We ran DFT-r2SCAN on MgPa2O6 (space group Pnnm) and found that its enthalpy of formation is -3.59 eV/atom.
When BaMg2Ge2 (space group I4/mmm) is calculated with DFT-r2SCAN, the enthalpy of formation is -0.56 eV/atom.